Computed values

When interstitial Cu atom in the vicinity of the SiO2/Si3N4 interface (0.5 Å into the amorphous SiO2 from interface 2, bonded to 2 N + 2 O at charge +2, bonded to 1 N + 1 O + 2 Si at charge -1) is calculated with TASK (remark: one site in one model; not converged with the cell's size; its depth differs with its charge; the same calculation in HSE06 missed its lab check), the Fermi level above the amorphous Si3N4 VBM at which charge states +1 and -1 have equal formation energy is 2.63 eV.